First-principles data

the reaction Ta(CH3)2(NH)Cl2* → Ta(CH3)(NH)Cl2* + CH3* on N-terminated ε-TaN(10-11) | RPBE//rev-vdW-DF2 (remark: this method puts whole depositions too far uphill) | ΔE_rxn (species adsorbed separately) -1.48 eV
Cl transfer from adsorbed SiCl2I2 to the Ni/Si-terminated NiSi(010) surface (unit cell with b < a < c) to give SiClI2* and Cl* | optB88-vdW//rev-vdW-DF2 (remark: not checked against measurements) | ΔE_rxn (species adsorbed separately) -1.35 eV
reaction HfCp2(NH)Cl2* → HfCp2(NH)Cl* + Cl* on Hf/N-terminated HfN(100) | r2SCAN+rVV10//rev-vdW-DF2 (remark: this method puts whole depositions too far uphill) | ΔE_rxn (species adsorbed separately) -0.85 eV
dimer-reconstructed Si(100)-(2×1) surface with each dimer atom capped by one F, etch step Cl(g) → Cl (on its neighbour Si), with none of the surface's bonds parted (the first reaction of Cl• near the Si-Si back bond of (*Si)2SiF2; once the site has reacted with 1 F2), periodic surface cell, 1.18 nm² in area | r2SCAN+rVV10 (remark: not checked against measurements; the path was followed in a higher electronic state; without the halogen atom's spin-orbit coupling) | ΔE_rxn (separated reactants → product) -1.51 eV